Calculated properties

Calculations on the reaction O-H* + Ru(tmm)(CO)3 → O-Ru(CO)3(tmm·H)* (Ru(tmm)(CO)3 = tricarbonyl(trimethylenemethane)ruthenium) at a full inhibitor layer of (dimethylamino)dimethyl(3,3,3-trifluoropropyl)silane (bound by SiMe2(C2H4CF3)(NMe2) + H* → SiC5H10F3* + C2H7N; 2.1 per nm²), less one molecule per cell, on non-crystalline SiO2 with 4.1 surface OH groups per square nanometer (1.45 nm² cell) with optB88-vdW//r2SCAN+rVV10 (remark: not checked against measurements; one patch of a glass that a learned potential made; the slab has a lower form) yield an ETS − E(separated reactants) of 0.39 eV, an Ea from the adsorbed state of 1.32 eV, an increase in TS energy caused by the inhibitor, relative to the uninhibited surface, each at its best site of 0.49 eV and a reaction energy to the adsorbed products, relative to the separated reactants of -0.89 eV.
Calculations on the reaction SiH3(NSi2H6) → SiH3* + NSi2H6* at a full inhibitor layer of butanethiol (bound by BuSH → C4H9S* + ½ H2; 6.1 per nm²) on bare Cu(111) slab (1.48 nm² cell) with optB88-vdW//r2SCAN+rVV10 (remark: not checked against measurements; an inhibitor lifts off the surface, over an unknown barrier; from a constrained structure, not a true saddle; includes a rearrangement of the surface; the inhibitors move aside, over an unknown barrier) yield an ETS − E(separated reactants) of 3.13 eV, an Ea from the adsorbed state of 3.62 eV and an increase in TS energy caused by the inhibitor, relative to the uninhibited surface, each at its best site of 2.56 eV.
With ωB97M-V//r2SCAN+rVV10, we obtain for the reaction O-H* + ZrCp(NMe2)3 → O-Zr(C5H5)(NMe2)2* + HNMe2 (ZrCp(NMe2)3 = (cyclopentadienyl)tris(dimethylamido)zirconium) at a full inhibitor layer of butanethiol (bound by BuSH + OH* → C4H9S* + H2O; 3.3 per nm²), less one molecule per cell, on non-crystalline HfO2 with 6.7 surface OH groups per square nanometer (1.19 nm² cell) (remark: not checked against measurements; an unconfirmed saddle; one patch of a glass that a learned potential made) an ETS − E(separated reactants) of -0.71 eV and an Ea from the adsorbed state of 0.42 eV.
With rev-vdW-DF2//r2SCAN+rVV10, we obtain for the reaction [C3H3N2]* + Ru(tmm)(CO)3 → [C3H3N2]Ru(tmm)(CO)2* + CO (Ru(tmm)(CO)3 = tricarbonyl(trimethylenemethane)ruthenium) at a full inhibitor layer of imidazole (bound by imidazole → C3H3N2* + ½ H2; 4.4 per nm²), less one molecule per cell, on bare Ru(0001) slab (1.57 nm² cell) (remark: not checked against measurements; from a constrained structure, not a true saddle; other bonds change too; the top may be a constrained point on the way into the layer) an ETS − E(separated reactants) of 1.11 eV and an Ea from the adsorbed state of 1.76 eV.
With rev-vdW-DF2//r2SCAN+rVV10, we obtain for the reaction O-[C6H11]* + Ru(EtCp)2 → O-Ru(EtCp)* + [C6H11]EtCp (Ru(EtCp)2 = bis(ethylcyclopentadienyl)ruthenium) at a full inhibitor layer of 3-hexyne (bound by hexyne + H* → C6H11*; 2.8 per nm²) on OH-covered Cu2O(100) (5.6 bridging OH per nm²), a model for native Cu oxide (1.43 nm² cell) (remark: not checked against measurements; from a constrained structure, not a true saddle) an ETS − E(separated reactants) of 4.45 eV and an Ea from the adsorbed state of 5.08 eV.
Calculations on the reaction N-H* + MoOCl4 → N-MoCl4(OH)* on NH-terminated TiN(111) (a full NH monolayer on the sites of the next N layer) (0.93 nm² cell) with r2SCAN+rVV10 (remark: this method missed its lab check on barriers) yield an ETS − E(separated reactants) of -1.59 eV.
With rev-vdW-DF2//r2SCAN+rVV10, we obtain for the reaction Ru(tmm)(CO)3 → Ru(tmm)(CO)2* + CO* (Ru(tmm)(CO)3 = tricarbonyl(trimethylenemethane)ruthenium) at a full inhibitor layer of butanethiol (bound by BuSH → C4H9S* + ½ H2; 5.0 per nm²) on 0.50 ML O/Mo(110) in the (2×1) phase (3-fold hollow sites) (1.82 nm² cell) (remark: not checked against measurements; a higher saddle may lie on the way) an ETS − E(separated reactants) of 2.88 eV, an Ea from the adsorbed state of 3.36 eV and an increase in TS energy caused by the inhibitor, relative to the uninhibited surface, each at its best site of 3.11 eV.
Calculations on the reaction HfCl4 → HfCl3* + Cl* at a full inhibitor layer of pinacolborane (bound by HBpin → BC6H12O2* + ½ H2; 2.7 per nm²), less one molecule per cell, on bare W(110) slab (1.48 nm² cell) with rev-vdW-DF2//r2SCAN+rVV10 (remark: not checked against measurements; the inhibitors move aside, over an unknown barrier) yield an ETS − E(separated reactants) of -2.50 eV, an Ea from the adsorbed state of 0.20 eV, an increase in TS energy caused by the inhibitor, relative to the uninhibited surface, each at its best site of 0.12 eV and a reaction energy to the adsorbed products, relative to the separated reactants of -2.51 eV.
With optB88-vdW//r2SCAN+rVV10, we obtain for the reaction [C5H14NSi]* + Ru(tmm)(CO)3 → [C5H14NSi]Ru(tmm)(CO)2* + CO (Ru(tmm)(CO)3 = tricarbonyl(trimethylenemethane)ruthenium) at a full inhibitor layer of (dimethylamino)trimethylsilane (bound by SiMe3(NMe2) → SiC5H14N* + H*; 2.7 per nm²), less one molecule per cell, on bare Si-Co-Si-terminated CoSi2(111) surface (1.10 nm² cell) (remark: not checked against measurements; from a constrained structure, not a true saddle) an ETS − E(separated reactants) of 1.93 eV and an Ea from the adsorbed state of 2.90 eV.
Calculations on the reaction [C5H4N]* + Hf(NMe2)4 → NMe2* + [C5H4N]Hf(NMe2)3* (Hf(NMe2)4 = tetrakis(dimethylamido)hafnium) at a full inhibitor layer of pyridine (bound by pyridine → C5H4N* + ½ H2; 4.2 per nm²) on bare Pt(111) (1.67 nm² cell) with rev-vdW-DF2//r2SCAN+rVV10 (remark: not checked against measurements; from a constrained structure, not a true saddle) yield an ETS − E(separated reactants) of 2.99 eV and an Ea from the adsorbed state of 3.57 eV.
Calculations on the reaction Si-H* + MoOCl4 → Si-MoOCl3* + HCl on H-passivated Si(110) with a single H bonded to every outermost Si atom (1.25 nm² cell) with rev-vdW-DF2//r2SCAN+rVV10 (remark: r2SCAN+rVV10 missed its lab check on barriers; a lower path may exist; a spin crossing wasn't calculated; its electronic state is in doubt) yield an ETS − E(separated reactants) of 0.86 eV.
With ωB97M-V//r2SCAN+rVV10, we obtain for the reaction [C2H3O2]* + MoO2(acac)2 → acac* + [C2H3O2]MoO2(acac)* (MoO2(acac)2 = bis(acetylacetonato)dioxomolybdenum) at a full inhibitor layer of acetic acid (bound by AcOH + OH* → C2H3O2* + H2O; 5.4 per nm²), less one molecule per cell, on non-crystalline Al2O3 with 7.2 surface OH groups per square nanometer (1.11 nm² cell) (remark: not checked against measurements; from a constrained structure, not a true saddle; one patch of a glass that a learned potential made; the reference layer relaxed to a lower form; the slab has a lower form) an ETS − E(separated reactants) of 1.09 eV and an Ea from the adsorbed state of 2.45 eV.
With HSE06-D3(BJ)//r2SCAN+rVV10, we obtain for the reaction MoCl5 → MoCl4* + Cl* at a full inhibitor layer of acetic acid (bound by AcOH + OH* → C2H3O2* + H2O; 3.4 per nm²) on a-WO3 surface (4.1 OH nm⁻²) representing the native oxide of tungsten (1.46 nm² cell) (remark: not checked against measurements; one patch of a glass that a learned potential made) an ETS − E(separated reactants) of -0.67 eV, an Ea from the adsorbed state of 0.64 eV, an increase in TS energy caused by the inhibitor, relative to the uninhibited surface, each at its best site of 0.28 eV and a reaction energy to the adsorbed products, relative to the separated reactants of -1.53 eV.
Calculations on the reaction MoO2(acac)2 → MoO2(acac)* + acac* (MoO2(acac)2 = bis(acetylacetonato)dioxomolybdenum) on hydroxylated monoclinic ZrO2(-111), with 4.5 bridging OH per nm² (1.33 nm² cell) with r2SCAN+rVV10 (remark: this method missed its lab check on barriers; a lower path may exist; the saddle may be that of another motion) yield an ETS − E(separated reactants) of -1.16 eV.
Calculations on the reaction N-H* + Hf(NMe2)4 → N-Hf(NMe2)3* + HNMe2 (Hf(NMe2)4 = tetrakis(dimethylamido)hafnium) at a full inhibitor layer of pinacolborane (bound by HBpin + H* → BC6H12O2* + H2; 1.7 per nm²), less one molecule per cell, on amorphous Si3N4 surface with 4.3 NH2 nm⁻² and 4.3 NH nm⁻² (1.16 nm² cell) with optB88-vdW//r2SCAN+rVV10 (remark: not checked against measurements; its edge-sharing tetrahedra may be unusually reactive; one patch of a glass that a learned potential made; the slab has a lower form) yield an ETS − E(separated reactants) of -1.23 eV, an increase in TS energy caused by the inhibitor, relative to the uninhibited surface, each at its best site of -0.29 eV, a reaction energy to the adsorbed products, relative to the separated reactants of -1.40 eV and a ΔEr for non-interacting reactants going to non-interacting products of -0.78 eV.
Calculations on the reaction Hf(NMe2)4 → Hf(NMe2)3* + NMe2* (Hf(NMe2)4 = tetrakis(dimethylamido)hafnium) on hydroxylated hexagonal La2O3(0001) (10.0 OH/nm²) (1.20 nm² cell) with ωB97M-V//r2SCAN+rVV10 (remark: r2SCAN+rVV10 missed its lab check on barriers; a lower path may exist; the slab has a lower form; the surface has many forms, and lower ones may exist) yield an ETS − E(separated reactants) of -0.69 eV.
With rev-vdW-DF2//r2SCAN+rVV10, we obtain for the reaction Ru(EtCp)2 → Ru(EtCp)* + EtCp* (Ru(EtCp)2 = bis(ethylcyclopentadienyl)ruthenium) at a full inhibitor layer of trimethoxy(propyl)silane (bound by Si(nPr)(OMe)3 → SiC6H15O3* + ½ H2; 1.4 per nm²) on bare Co(0001) (1.47 nm² cell) (remark: not checked against measurements; from a constrained structure, not a true saddle) an ETS − E(separated reactants) of 0.27 eV, an Ea from the adsorbed state of 1.05 eV and an increase in TS energy caused by the inhibitor, relative to the uninhibited surface, each at its best site of 0.66 eV.
Calculations on the reaction O-H* + MoCl5 → O-MoCl4* + HCl at a full inhibitor layer of bis(dimethylamino)dimethylsilane (bound by SiMe2(NMe2)2 + H* → SiC4H12N* + C2H7N; 2.0 per nm²) on model native oxide of Mo: a-MoO3, 4.1 OH nm⁻² (1.46 nm² cell) with r2SCAN+rVV10 (remark: not checked against measurements; from a constrained structure, not a true saddle; its electronic state is in doubt; one patch of a glass that a learned potential made) yield an ETS − E(separated reactants) of -0.29 eV and an increase in TS energy caused by the inhibitor, relative to the uninhibited surface, each at its best site of 0.01 eV.
Calculations on the reaction Ru(EtCp)2 → C14H17Ru* + H* (by C-H scission; Ru(EtCp)2 = bis(ethylcyclopentadienyl)ruthenium) at a full inhibitor layer of aniline (bound by aniline → C6H6N* + H*; 2.7 per nm²) on bare NiSi(010), in the setting Pnma, whose b is the shortest axis (1.13 nm² cell) with rev-vdW-DF2//r2SCAN+rVV10 (remark: not checked against measurements; from a constrained structure, not a true saddle; the slab has a lower form; the top may be a constrained point on the way into the layer) yield an ETS − E(separated reactants) of 0.93 eV and an increase in TS energy caused by the inhibitor, relative to the uninhibited surface, each at its best site of 1.97 eV.
Calculations on the reaction Mo(C6H6)* + H2 → MoH(C6H6·H)* on amorphous TiO2 surface with 4.1 OH groups per nm² after chemisorption of Mo(C6H6)2 as Mo(C6H6)* with elimination of C6H6 (1.46 nm² cell) with rev-vdW-DF2//r2SCAN+rVV10 (remark: not checked against measurements; a lower path may exist; one patch of a glass that a learned potential made; the precursor's own reaction is doubtful; the reference surface relaxed to a lower form) yield an ETS − E(separated reactants) of 0.27 eV.